DFT results

formula & case & method & HOMO energy relative to the vacuum level on the atom's side [eV] & energy of the lowest unoccupied state referenced to the atom-side vacuum level [eV] \\
\hline
lone Mn atom on a substrate-free pristine GaSe single layer & relaxed adsorbed position, 64 atoms per periodic cell of the sheet & r2SCAN+rVV10 & -4.96 & -4.19 \\